Calculated properties

We ran r²SCAN on the coincidence interface of Rh(111) with N-terminated wurtzite AlN(000-1) (matched at 4:3 surface cells, rotated by 30°, AlN strained by -0.1% and -0.1%) (remark: an idealized interface) and found that its lowest formation energy of an interfacial Rh vacancy (against bulk Rh) is 0.46 eV and its lowest formation energy of an interfacial Rh interstitial (against bulk Rh) is 4.87 eV.